{"formula": "clean Si(100)-p(2×2) surface with asymmetric dimers", "case": "C atom (in C3H8N; bonded to 2 H, N and C) of the adsorbed product of the step Hf(NEtMe)4 → Hf(NEtMe)3* + NEtMe*, areal coverage of 0.85 per square nanometer", "xc": "r2SCAN+rVV10", "remark": "the product may have lower forms", "bond length C-H [Å]": 1.10, "bond length C-N [Å]": 1.45, "bond length C-C [Å]": 1.52, "height above the adsorbate-free surface's top heavy atom [Å]": 1.5}
{"formula": "amorphous SiO2 with 4.1 OH per nm²", "case": "AlCl3 adsorbed, 1.45 nm² cell", "xc": "ωB97M-V//r2SCAN+rVV10", "remark": "not checked against measurements; one patch of a glass that a learned potential made; the reference surface relaxed to a lower form; the slab has a lower form", "molecular adsorption energy (negative if bound) [eV]": -1.79}
{"formula": "Co at the coincidence interface of Cu(111) with N-terminated TiN(111)", "case": "one solute atom per 0.66 nm², matched at 4:3 surface cells, rotated by 30°, TiN strained by -2.4% and -2.4%", "xc": "GGA-PBEsol", "remark": "the same calculation in r2SCAN missed its lab check; an idealized interface, with no sites tried inside the TiN", "Rice-Wang change in the work of separation per solute atom (negative if embrittling) (solute on the Cu fracture surface) [eV]": 0.39}
{"formula": "gas-phase dissociative electron attachment e⁻ + tBuCl → CH3CCl(CH2)CH3 + H⁻", "case": "parent molecule: tert-butyl chloride", "xc": "ωB97M-V//ωB97X-D3(BJ)", "remark": "not checked against measurements", "thermochemical threshold energy at 0 K [eV]": 3.54}
{"formula": "wz-AlN with a cation-site Sc concentration of 50%", "case": "stress-free, Al24Sc24N48 SQS supercell, one configuration", "xc": "r2SCAN+rVV10", "mean Bader charge of Al [e]": 2.49, "mean Bader charge of Sc [e]": 1.88, "mean Bader charge of N [e]": -2.19}
{"formula": "4H-SiC", "case": "defect pair of a F interstitial defect and a Si vacancy defect, 4H polytype, charge -1, spin 1, on the hexagonal site of Si, about Cs symmetry, nucleus: Si with 4 C at 1.81 to 1.91 Å, 1.81 Å from the atom with the most spin, mean of 2 alike", "xc": "HSE06 hybrid DFT", "net spin on the atom (in its Voronoi cell) [electrons]": 0.004, "net s spin on the atom (in its PAW sphere) [electrons]": -0.003, "net p spin on the atom (in its PAW sphere) [electrons]": -0.006, "net d spin on the atom (in its PAW sphere) [electrons]": 0.007}
{"formula": "shorted KNbO3-based FeCAP (P4mm phase, (001) orientation) with Rh(001) electrodes", "case": "17 cation planes thick, ending in NbO2, fcc Rh strained to fit the film, abrupt single-domain model, planes counted from the interface that the polarization points away from", "xc": "r2SCAN+rVV10", "remark": "not checked against measurements", "out-of-plane polar cation-anion offset in cation plane 7 [Å]": 0.12, "out-of-plane polar cation-anion offset in cation plane 8 [Å]": 0.07, "out-of-plane polar cation-anion offset in cation plane 9 [Å]": 0.12, "out-of-plane polar cation-anion offset in cation plane 10 [Å]": 0.07, "out-of-plane polar cation-anion offset in cation plane 11 [Å]": 0.12, "out-of-plane polar cation-anion offset in cation plane 12 [Å]": 0.07}
{"formula": "gas-phase dissociative ionization e⁻ + GaF3(NCMe) → GaF2(NCMe)⁺ + F + 2 e⁻", "case": "NCMe: acetonitrile", "xc": "ωB97M-V//ωB97X-D3(BJ)", "remark": "not checked against measurements", "thermochemical threshold energy at 0 K [eV]": 12.33}
{"formula": "amorphous phase of In-Ga-Zn-O with 3:2:1 cation stoichiometry", "case": "O atom (neighbours In at 2.06 Å (which has 6 O), In at 2.07 Å (4 O), In at 2.21 Å (6 O); 3.05 Å from the defect) at an O vacancy holding one H (charge 0; as H on metal; the missing O was bonded to 2 In, 1 Ga and 1 Zn; nearest metals Ga at 1.9 Å, In at 2.4 Å, Zn at 2.5 Å, In at 2.6 Å and In at 3.6 Å)", "xc": "LAK on r2SCAN geometries", "remark": "not checked against measurements; a learned potential made the glass; it may ionize in a larger cell; this form is never the stable one in HSE06", "isotropic ¹⁷O hyperfine coupling [MHz]": -48.2, "principal ¹⁷O hyperfine value (smallest in size) [MHz]": -33.8, "principal ¹⁷O hyperfine value (middle in size) [MHz]": -34.4, "principal ¹⁷O hyperfine value (largest in size) [MHz]": -76.5}
{"formula": "Ir(111), with a quarter layer of O in fcc hollows (2×2)", "case": "F atom (bonded to B, and to Ir of the surface) of intact adsorbed BF3, coverage 0.98 per nm²", "xc": "PBEsol ΔSCF on r2SCAN+rVV10 geometries", "remark": "its lab check passed, but had no case like this; a bond of the surface opens", "core-level F 1s binding energy (from the Fermi level, calibrated to one measured line) [eV]": 684.42}
{"formula": "gaseous SiCp⁻", "case": "singlet, rearranged, anion of: (cyclopentadienyl)silicon", "xc": "ωB97M-V//ωB97X-D3(BJ)", "remark": "a ground state's spin is unsure", "electronic energy of the triplet relative to the singlet [eV]": 0.26}
{"formula": "In_Sn defect in a free-standing 1T-SnS2 monolayer", "xc": "HSE06 hybrid DFT", "remark": "the defect holds the carrier little better than the perfect sheet does; the same atoms are lower as another defect; such values missed their lab check", "transition level above valence band (+2/+1) [eV]": -0.21, "transition level below conduction band (+2/+1) [eV]": 2.73, "transition level relative to the vacuum level (+2/+1) [eV]": -7.65}
{"formula": "gas-phase reaction Al(OEt)3 → Al(OH)(OEt)2 + C2H4", "xc": "CCSD(T)//PBE0-D3(BJ)", "remark": "not checked against measurements", "reaction enthalpy at 298 K [kJ/mol]": 45.1}
{"formula": "Ga in place of one Cu atom 1.0 Å below the Al-terminated θ-CuAl2(001) surface", "xc": "BEEF-vdW on rescaled rev-vdW-DF2 geometries", "remark": "the same calculation in rev-vdW-DF2 missed its lab check on pure metals", "substitution energy (Ga taken from gaseous GaH3 minus 3/2 H2, Cu returned to solid Cu) [eV]": -0.88, "segregation energy (from the like site 3.5 Å deep, negative if this site is favored) [eV]": -0.37}
{"formula": "an O vacancy holding two H in amorphous In-Ga-Zn oxide (In:Ga:Zn = 2:3:1)", "xc": "r2SCAN meta-GGA", "remark": "a learned potential made the glass; not checked against measurements", "standard deviation over sites of the lowest single-hop barrier (charge 0, from two H on metals to one H on metal and a hydroxyl) [eV]": 0.60}
{"formula": "clean (0001)-oriented α-Al2O3 surface", "case": "C atom (in C2H7Si; bonded to 3 H and Si; one of 2 alike) of reacted SiHMe3 (split into C2H7Si (on Al and O) and CH3 (on Al)), areal coverage of 0.73 per square nanometer", "xc": "r2SCAN on r2SCAN+rVV10 geometries", "remark": "other products may be lower", "Bader charge of C (ground state) [e]": -0.78, "Bader charge of C (with the core hole, counting its charge) [e]": -1.43, "adsorbate's gain of Bader electrons with the core hole (which overstates the charge transfer)": 0.12, "range of the initial-state C 1s shifts over the like atoms (highest less lowest) [eV]": 0.09}
{"formula": "gas-phase dissociative ionization e⁻ + CpH → C5H5⁺ (SMILES [C]1=CCC=C1) + H + 2 e⁻", "case": "parent molecule: cyclopentadiene", "xc": "r2SCAN-D4//ωB97X-D3(BJ)", "thermochemical threshold energy at 0 K [eV]": 12.95}
{"formula": "threefold-coordinated N with a dangling bond (bonded to three Ga) near SiO2/GaN interfaces on polar GaN faces", "case": "1.0 Å into the GaN from interface 2, the N face, (000-1), of GaN against SiO2, total charge 0, reaction: N• + H2 → N-H + H", "xc": "r2SCAN meta-GGA", "remark": "one path at one site in one model; the products have a lower arrangement; not checked against measurements", "reverse barrier [eV]": 0.91}
{"formula": "Ru(CH3C(CH)CHC(CH2)CH3) fragment adsorbed on the (10-15) surface of ruthenium", "xc": "rev-vdW-DF2", "shortest bond from adsorbate Ru to surface Ru [Å]": 2.45, "shortest bond from adsorbate C to surface Ru [Å]": 2.16, "Ru-C bond length within the adsorbate [Å]": 2.05, "longest C-C bond length within the adsorbate [Å]": 1.51}
{"formula": "MeOH adsorbed on amorphous Si3N4 with 4.3 NH2 and 4.3 NH per nm²", "case": "not dissociated, surface concentration 0.86E14 cm-2", "xc": "RPBE-D3//r2SCAN+rVV10", "remark": "not checked against measurements; one small patch, and a learned potential made the glass; the surface is metastable, as it has a lower form", "adsorption energy (negative if bound) [eV]": -0.74}
{"formula": "gas-phase electron-impact dissociative ionization TaHF3 + e⁻ → H⁺ + TaF3 + 2e⁻", "xc": "ωB97M-V//ωB97X-D3(BJ)", "remark": "not checked against measurements", "thermochemical threshold energy at 0 K [eV]": 16.01}
{"formula": "free-standing (011) slab of monoclinic (P21/c) HfO2 with 8 cation layers", "case": "37 Å² surface cell, 1 HF added to each of the top and bottom faces", "xc": "one-shot HSE06 on r2SCAN+rVV10 orbitals and geometries", "remark": "not checked against measurements; sensitive to the arrangement of H; the k-mesh can miss a band edge", "electron affinity (from the bulk band edge, mean of both faces) [eV]": 2.60}
{"formula": "cubic Sc2O3", "case": "defect pair of an O vacancy defect and substitutional N on the O site, charge +1, atom: N with 4 Sc at 1.99 to 2.29 Å, part of the defect", "xc": "r2SCAN meta-GGA", "Bader charge of N (ground state) [e]": -1.76}
{"formula": "V_O near the interfaces of a HfO2/SiO2 bilayer on Si(001)", "case": "0.3 Å into the Si from interface 1, the upper (001) face of Si against SiO2, total charge 0, reaction: Si-Si + HF → Si-F + H-Si", "xc": "HSE06 hybrid DFT", "remark": "one path at one site in one model; more than one step, with one saddle converged; not checked against measurements", "forward barrier [eV]": 1.33, "reverse barrier [eV]": 1.73}